First-principles data

compound; space group; case; functional; κL ∥ a (within one 100 nm grain) [W m⁻¹ K⁻¹]; intragrain lattice thermal conductivity along b for a grain size of 100 nm [W m⁻¹ K⁻¹]; phonon thermal conductivity in the c direction inside one 100 nm grain [W m⁻¹ K⁻¹]
NaLi3GeO4; I41/a; at 300 K; DFT-r2SCAN; 1.6; 1.6; 1.8
Sr2Fe3O3S2; Pbam, orthorhombic; at a temperature of 300 K; DFT-r2SCAN; 1.2; 1.1; 2.0
PtP2S6; R3; at 300 K; r²SCAN+rVV10; 6.9; 6.9; 1.0
InSiS3; P-31m, trigonal; at a temperature of 600 K; r²SCAN+rVV10; 2.3; 2.3; 0.66
Tl2Ni(H2P2O7)2·2H2O; P-1, triclinic; at a temperature of 300 K; r²SCAN+U+rVV10; 1.0; 0.82; 0.99
Y6NiSi2S14; P3, trigonal; at a temperature of 300 K; DFT-r2SCAN; 1.2; 1.2; 1.4
Gd3FeO6; Cmc21; at 300 K; r²SCAN+U; 2.7; 2.4; 3.7
AcBr3; P63/m; at 300 K; r²SCAN+rVV10; 0.97; 0.97; 1.9
orthorhombic LiCuVO4; -; at a temperature of 300 K; DFT-r2SCAN; 5.3; 4.1; 1.5
double perovskite Sr2MgMoO6; P2_1/c, monoclinic; at a temperature of 600 K; DFT-r2SCAN; 1.7; 1.7; 1.6
YMoN3; C2/c; at 600 K; DFT-r2SCAN; 2.3; 1.9; 3.8
Li2AlO(BO3); P2_1/c, monoclinic; at a temperature of 600 K; DFT-r2SCAN; 2.5; 3.9; 3.1